Simulation summary

With r2SCAN, we obtain for Hf on the Sc site (14-fold site) in PdSc2 (Fd-3m) (site fraction 1/16) a substitution energy of 0.41 eV.
Calculations on In on the Zn site in ZnSbI (C2/c) (site fraction 1/10) with rVV10 (remark: doubtful) yield a substitution energy of 0.77 eV.
With PET-OMat-S (machine-learned potential), we obtain for Sc on the Y site in GaIrY (Pnma) (site fraction 1/8) a substitution energy of 0.18 eV.
Calculations on Zn on the Cu site (site 1 of 3) in Cu5Pt3 (Cmmm) (site fraction 1/20) with PBEsol yield a substitution energy of -0.78 eV.
With PBEsol, we obtain for Fe substituting for Cu (site 2 of 2) in Ni2Ag2Cu2Al9 (P3m1) (1 in 6) a substitution energy of -0.82 eV.
With r2SCAN, we obtain for Cl on the O site (next to 1 Ni and 2 W) in wolframite-type WNiO4 (site fraction 1/16) (remark: not the ground state) a substitution energy of 3.31 eV.
With HSE06, we obtain for Se substituting for Sb in CsK2Sb (Fm-3m) (1 in 8) (remark: doubtful) a substitution energy of -0.34 eV.
Calculations on Ru on the Nb site in NbEuNaKO5 (P4/nmm) (site fraction 1/4) with r2SCAN yield a substitution energy of 7.37 eV.
Calculations on In on the Sn site (next to 2 Si and 2 Sn) in ordered Sn0.25Ge0.1875Si0.5625 (Pm) (site fraction 1/8) with PET-OMat-S (machine-learned potential) yield a substitution energy of 0.38 eV.
Calculations on Hf on the Nb site in SnNbTi2 (P42/mmc) (site fraction 1/8) with SOGGA11 (remark: doubtful: it includes the strain energy of another functional's geometry) yield a substitution energy of -0.04 eV.
With PBEsol, we obtain for Se substituting for O (site 6 of 8) in V3GaO8 (P1) (1 in 24) a substitution energy of 4.84 eV.
Calculations on Pd on the Ir site in CuIr2Ta (I4/mmm) (site fraction 1/16) with HSE06 yield a substitution energy of -0.07 eV.
Calculations on In on the Sb site (site 1 of 2) in BiCa8Sb5 (I-4) (site fraction 1/10) with SCAN (remark: doubtful: it includes the strain energy of another functional's geometry) yield a substitution energy of 0.83 eV.
Calculations on Cd on the Mg site (3-fold site) in Zn4Mg7Ca3 (C2/m) (site fraction 1/21) with PBEsol+D3(BJ) (remark: doubtful: it includes the strain energy of another functional's geometry) yield a substitution energy of -0.29 eV.
Calculations on Mo on the Mg site in CaIrO3-type MgGeO3 (site fraction 1/6) with HSE06 (remark: doubtful: it includes the strain energy of another functional's geometry) yield a substitution energy of 5.92 eV.
Calculations on S on the P site in Ti2PBi (P63/mmc) (site fraction 1/8) with r2SCAN+SOC (remark: doubtful: it includes the strain energy of another functional's geometry) yield a substitution energy of -0.47 eV.
Calculations on Se on the Sb site (site 3 of 5) in Ga4In2AsSb5 (P3m1) (site fraction 1/15) with BEEF-vdW (remark: doubtful: it includes the strain energy of another functional's geometry) yield a substitution energy of -0.72 eV.
Calculations on Se substituting for N (next to 2 Ti and 2 Zr) in ZrTi2N4 (Cmcm) (1 in 24) with PET-OMAD-S (machine-learned potential) yield a substitution energy of 2.33 eV.
Calculations on Mo substituting for Hf in Hf2Ni9As (P4/mmm) (1 in 8) with PET-OMat-S (machine-learned potential) yield a substitution energy of 2.28 eV.
Calculations on Mn on the Cu site in Cu3Ti (P63/mmc) (site fraction 1/18) with MACE-MPA-0 (machine-learned potential) yield a substitution energy of -0.07 eV.
With optB88-vdW, we obtain for Sb on the Sn site in SnPd5P (P4/mmm) (site fraction 1/4) (remark: doubtful: it includes the strain energy of another functional's geometry) a substitution energy of 0.49 eV.
Calculations on Zn on the Ni site in NiPtNb2 (P4/mmm) (site fraction 1/8) with HSE06 yield a substitution energy of 0.07 eV.
With PBEsol, we obtain for Ti on the Nb site (site 4 of 4) in Nb4MgO10 (P1) (site fraction 1/8) a substitution energy of -1.16 eV.
With r2SCAN, we obtain for Sb on the W site in WTa2N3 (P3) (site fraction 1/6) (remark: doubtful) a substitution energy of 3.29 eV.
With PBEsol, we obtain for Y substituting for Gd in GdAgSi (P-62m) (1 in 9) a substitution energy of -0.10 eV.
Calculations on Ag on the Ta site in Ta2Ba4O9 (P63/m) (site fraction 1/4) with HSE06 (remark: doubtful: it includes the strain energy of another functional's geometry) yield a substitution energy of 13.85 eV.
With MS0, we obtain for In on the Ga site (site 2 of 2) in Ga3Sc5 (C2/m) (site fraction 1/12) (remark: doubtful: it includes the strain energy of another functional's geometry) a substitution energy of 0.41 eV.
Calculations on Ti substituting for Zr (next to 2 N and 2 Ru) in Zr4RuN2 (Cmcm) (1 in 16) with r2SCAN+SOC yield a substitution energy of 0.30 eV.
With PET-OMat-S (machine-learned potential), we obtain for Fe on the Ge site in chalcopyrite CdGeP2 (site fraction 1/8) a substitution energy of 0.94 eV.
With SevenNet-l3i5 (machine-learned potential), we obtain for Lu on the Yb site (3-fold site) in CdCu2Yb5 (Fmmm) (site fraction 1/20) a substitution energy of 0.24 eV.
With PET-OMAD-S+D3(BJ) (machine-learned potential), we obtain for Ga substituting for Cd (next to 3 S and 1 Se) in Cd2Zn3SSe4 (R3m) (1 in 8) a substitution energy of 0.23 eV.
Calculations on Pb on the Sn site in ordered Sn0.125Ge0.625Si0.25 (Pmm2) (site fraction 1/4) with PBEsol yield a substitution energy of 0.69 eV.